DFT results

We ran PBE+D3(BJ) on NbSeTe (P3m1) and found that its density of states N(E) averaged over approximately E_F ± 0.4 eV is 0.750 states/eV per atom.